Calculated properties

| Formula | System | Theory | Remark | E_seg^FS (substitutional site in bulk Mo → most stable site on either fracture surface, negative = bound) [eV] |
|---|---|---|---|---|
| Y at a Σ = 13 (510)[001] symmetric tilt GB in body-centred cubic Mo | A = 0.76 nm² per solute | DFT (r2SCAN) | not checked against measurements | -3.72 |